First-principles data

formula; symmetry; method; bulk modulus [GPa]
Cd3HgSe2STe; Cm; Stillinger-Weber (force field); 52
CdHg3S3Te; R3m; Stillinger-Weber (force field); 59
ordered CaCuAs0.5Sb0.5; P-6m2; MACE-MPA-0 (machine-learned potential); 56
TiCo2Nb; Fm-3m; GGA-PBEsol; 191